CsKZn2As2 (space group P-3m1), (11-20) surface, 8.4 Å film
functional: HSE12
IP: 4.0 eV